First-principles data

formula	system	functional	remark	stable charge with the Fermi level at the VBM of GaN [e]	stable charge with the Fermi level at the CBM of GaN [e]
an N vacancy near the interface of Si3N4 on GaN(1-100)	5.2 Å into the amorphous Si3N4 from interface 2, at a site bonded to 3 Si	TASK	one site in one model; shallow levels aren't counted; its rebonding leaves an atom further out short of a bond	3	1